{"compound": "TaW4Mo4", "space_group": "I4/mmm", "system": "(100) surface, 14.2 Å film", "method": "r²SCAN+SOC", "WF [eV]": 4.12}
{"compound": "TaCu₂Al(110) surface", "space_group": "P4mm", "system": "slab thickness = 4.0 Å", "method": "DFT-PBEsol", "WF [eV]": 4.43}
{"compound": "InBi (indium monobismuthide)", "space_group": "P6̄m2", "system": "(112̄0) face, slab thickness = 5.1 Å", "method": "DFT (r2SCAN)", "remark": "doubtful", "WF [eV]": 3.71}
{"compound": "TaWMo₂(010) surface", "space_group": "Imm2", "system": "slab thickness = 9.0 Å", "method": "TM", "WF [eV]": 4.67}
{"compound": "Li₄IrO₅(001) surface", "space_group": "I4/m", "system": "slab thickness = 7.8 Å", "method": "hybrid DFT (HSE06)", "WF [eV]": 5.09}
{"compound": "Hf₂CBi(112̄0) surface", "space_group": "P6₃/mmc", "system": "slab thickness = 3.4 Å", "method": "DFT (r2SCAN)", "WF [eV]": 4.38}
{"compound": "BaPbI", "space_group": "R3̄m", "system": "2D slab, number of layers: 2", "method": "vdW-DF-cx", "remark": "doubtful", "WF [eV]": 4.66}
{"compound": "BaCaF₂(101̄0) surface", "space_group": "R3̄m", "system": "slab thickness = 5.0 Å", "method": "DFT-PBEsol", "remark": "doubtful", "WF [eV]": 2.64}
{"compound": "Pt₃In₂Sb(010) surface", "space_group": "Cmcm", "system": "slab thickness = 7.1 Å", "method": "DFT-PBEsol", "WF [eV]": 4.33}
{"compound": "ScZrSi(100) surface", "space_group": "P4/nmm", "system": "slab thickness = 8.0 Å", "method": "DFT-PBEsol", "WF [eV]": 3.42}
{"compound": "rutile-type palladium difluoride(001) surface", "system": "slab thickness = 8.7 Å", "method": "WC", "WF [eV]": 5.43}
{"compound": "Y2HfP3", "space_group": "I4/mmm", "system": "(110) surface, 13.6 Å film", "method": "r²SCAN+SOC", "WF [eV]": 3.38}
{"compound": "Ta₆Mo₅Co(001) surface", "space_group": "Immm", "system": "slab thickness = 13.5 Å", "method": "WC", "WF [eV]": 4.46}
{"compound": "TiTaWAl(110) surface", "space_group": "P4mm", "system": "slab thickness = 6.9 Å", "method": "DFT (r2SCAN)", "WF [eV]": 4.78}
{"compound": "LaCr₂P₂(101) surface", "space_group": "I4/mmm", "system": "slab thickness = 3.6 Å", "method": "DFT-PBEsol", "WF [eV]": 4.26}
{"compound": "CuO₂Br", "system": "slab cut parallel to the (112̄0) plane, thickness t ≈ 9 Å (ordered-cell indices), Ni substitution at the outermost Cu sites", "method": "BLYP", "WF [eV]": 5.55}